## •N≡Ga3 center near the Si3N4 interface with polar GaN surfaces, 1.0 Å inside GaN from interface 2, Si3N4/GaN on the (000-1) N face
TASK results
remark: one site in one model; the defect moves or rebonds away from this site; the same calculation in HSE06 failed its lab check on Si and SiC
+1/-1 trap level above the GaN valence band edge: 0.81 eV

## O vacancy near the interface of a SiO2 layer on the polar faces of GaN, interface 1 between GaN (Ga face, (0001)) and amorphous SiO2, 0.7 Å into the SiO2, mixed site with 2 Ga and 1 Si neighbours
TASK results
remark: one site in one model; a metastable level in HSE06; the same calculation in HSE06 missed its lab check
+2/+1 trap level above the GaN valence band edge: 1.56 eV
+1/0 trap level above the GaN valence band edge: 1.03 eV

## a Ga vacancy near the interface of Al2O3 on GaN(0001), 3.4 Å into the GaN from interface 1, the Ga face, (0001), of GaN against Al2O3, at a site bonded to 4 N
TASK results
remark: one site in one model; a metastable level in HSE06; the defect moves or rebonds away from this site; includes a wider rearrangement of the stack; not converged with the cell's size; the same calculation in HSE06 missed its lab check
+2/+1 trap level above the GaN valence band edge: 2.51 eV

## N vacancy with added F near the interface of pseudomorphic Al0.25Ga0.75N on GaN(0001), 1.6 Å inside GaN from interface 1, Al0.25Ga0.75N/GaN on the (0001) Ga face
TASK results
remark: one site in one model; a metastable level in HSE06; the same calculation in HSE06 missed its lab check
+2/+1 trap level above the GaN valence band edge: 2.73 eV
+1/0 trap level above the GaN valence band edge: 2.14 eV